DFT results

With r2SCAN, we obtain for an O vacancy with added Cl near the interface of orthorhombic Hf0.5Zr0.5O2(100) on amorphous SiO2 (0.3 Å from interface 1, on the orthorhombic Hf0.5Zr0.5O2 side) (remark: one site in one model; includes a wider rearrangement of the stack; the same calculation in HSE06 missed its lab check) a position of the +1/-1 level above the valence-band top of orthorhombic Hf0.5Zr0.5O2 of 3.71 eV.